1. rhombohedral InAlPSb (R3m): DFT (PBEsol) density of states within about 0.2 eV of the Fermi energy 0.080 states/eV per atom
2. Al5P2AsBi2 (C2): DFT (PBEsol) (remark: doubtful) relative permittivity ε_r (electronic contribution, averaged over directions) 12.09, polarization-averaged long-wavelength refractive index 3.477